Calculated properties

monoclinic K4AuCuAsP (Cm); HSE; shortest distance from K to its first shell of neighbours 3.363 Å; longest distance from K to its first shell of neighbours 4.115 Å